Calculated properties

Compound & Case & Method & Remark & Bader charge on Y in the ground state [e] & Bader charge on Y in the core-hole state, including the charge of the hole [e] & Initial-state ΔBE(Y 3d5/2) range across like atoms (max − min) [eV] \\
\hline
bare bixbyite Y2O3(111) & surface Y atom (bonded to 5 O, and to Cl of the adsorbate; 0.9 Å below the adsorbate-free surface's top heavy atom; one of 3 alike) beside reacted HCl (split into Cl (on Y) and H (on O)), coverage 0.52 per nm² & r2SCAN on r2SCAN+rVV10 geometries & other products may be lower & 2.21 & 2.52 & 0.17 \\